According to r²SCAN+SOC, NiRh2B (Pnma) has a magnetocrystalline energy of 0.012 meV per magnetic atom.

At the r²SCAN+SOC level, LaHfFe10 (Pmmm) shows a magnetocrystalline energy of 0.17 meV per magnetic atom.

According to r²SCAN+SOC, MgMnSe2 (R3m) has a magnetocrystalline energy of 0.029 meV per magnetic atom.

According to r²SCAN+SOC, SrCaVF6 (P-31c) has a magnetocrystalline energy of 0.013 meV per magnetic atom.

At the r²SCAN+SOC level, TiV5Ga2 (P-4m2) shows a magnetocrystalline energy of 0.017 meV per magnetic atom.

At the r²SCAN+SOC level, TaFeB4 (P6/mmm) shows a magnetocrystalline energy of 0.13 meV per magnetic atom.

At the r²SCAN+SOC level, Li3MnCr2Se6 (C2/m) shows a magnetocrystalline energy of 0.19 meV per magnetic atom.

At the r²SCAN+SOC level, CrNi4Cu (P4/mmm) shows a magnetocrystalline energy of 0.092 meV per magnetic atom.

According to r²SCAN+SOC, MgNiRh4Al2 (P4/mmm) has a magnetocrystalline energy of -0.14 meV per magnetic atom.

According to r²SCAN+SOC, Sc2MnGa3 (P63/mmc) has a magnetocrystalline energy of 0.099 meV per magnetic atom.

At the r²SCAN+SOC level, BaMoFeP2 (I-4m2) shows a magnetocrystalline energy of 0.20 meV per magnetic atom.